Calculations on monoclinic Y₂Mg₄C₃Se (P2₁/c) with r2SCAN+rVV10 yield a V/N of 19 A^3/atom.